Calculated properties

Sc3IrO6 (R-3) was studied in B3PW91, where its computed bandgap equals 4.10 eV.

MnFeZrGe2 (I-4m2) (+3% biaxial strain in the (110) plane, other dimensions held) was studied in r²SCAN, where its density of electronic states g(E) within roughly 0.2 eV on either side of the Fermi level equals 0.453 states/eV per atom, its near-EF spin polarization equals 0.47 % and its highest spin moment of any atom equals 3.214 Bohr magnetons.

Mn₆CrTi₅ (Immm) (-3% axial strain in the [010] direction) was studied in r²SCAN, where its a-axis lattice constant equals 4.186 Å, its lattice parameter b equals 5.693 Å, its c-axis lattice parameter equals 12.49 Å, its D_calc equals 6.926 g/cm^3, its mean nearest-neighbour (NN) spacing equals 2.483 Å and its shortest Ti nearest-neighbour distance equals 2.488 Å.

Within BEEF-vdW, lanthanum chromate(V) (LaCrO₄) (I4₁/a) (cell parameters taken from LaMoO₄) is found to have a density of electronic states g(E) within roughly 0.4 eV on either side of the Fermi level of 0.370 states/eV per atom, a near-EF spin polarization of 97.97 % and a highest spin moment of any atom of 0.926 Bohr magnetons.